Calculated properties

Crystal; Space group; Theory; Work function φ [eV]
Ti4SnC3(10-12) surface; #194; r²SCAN; 3.5